Simulation summary

At the DFT (r2SCAN) level, HfNbTaTiC4 in P-1 (-2.4% biaxial strain in the (100) plane) shows a unit-cell parameter a of 5.538 angstrom, a lattice parameter b of 6.182 angstrom, a unit-cell edge length c of 6.182 angstrom, a mass density of 10.49 g/cm3, an average nearest-neighbor distance ⟨d_NN⟩ of 2.195 angstrom and a minimum first-shell distance around Hf of 2.243 angstrom.
According to DFT (r2SCAN), Ru2CoNiAl4 in Immm has a mean atomic volume of 12.4 Å3/atom.
At the hybrid DFT (HSE06) level, AlZn2AgSe4 in Pm shows a theoretical smallest direct gap of 1.163 eV.
At the DFT (r2SCAN) level, TaZr5Ge4 in P4/m (ε_biax = -2% in the (001) plane) shows a strain energy E_s of 14.43 meV atom⁻¹ and a mean in-plane stress (negative in compression) of -6.175 GPa.
At the PBE0 level, Pb2NaLiCl6 in R3 (R3 atomic arrangement with 100% mixed pairs) shows a theoretical bandgap of 5.59 eV.
At the DFT (r2SCAN) level, GaIn2Mg3Ba3 in P-62m (biaxially strained by +3% in the (11-20) plane, cell otherwise fixed) shows an average nearest-neighbor distance ⟨d_NN⟩ of 3.300 angstrom, a minimum first-shell distance around Ba of 3.463 angstrom and a distance from barium to the furthest atom in its first coordination sphere of 4.377 angstrom.
According to MEAM (force field), Ni5Co4FeMn2 in Pmm2 (ε_biax = -1.5% in the (001) plane) has a strain energy E_s of 4.023 meV atom⁻¹ and a mean in-plane stress (negative in compression) of -3.911 GPa.
According to MACE-MPA-0 (machine-learned potential), Cu5Zn4In in P4/mmm (-1.6% uniaxial strain along [110]) has a mean atomic volume of 13.8 Å3/atom.
At the DFT (PBEsol) level, Al6N5As in R3 shows a mean atomic volume of 12.0 Å3/atom.
At the r2SCAN+rVV10 level, Hf4NbVSe6Te6 in P1 shows a mean atomic volume of 27.2 Å3/atom.
At the MS-B86bl level, ScCuRbF6 in P312 shows a mean atomic volume of 18.5 Å3/atom.
According to r2SCAN+SOC, Ga3Cu3Ag in I4mm (keeping the AgCu3Al3 lattice) (remark: doubtful) has an average DOS within approximately ±0.2 eV of the Fermi level of 0.267 states/eV per atom.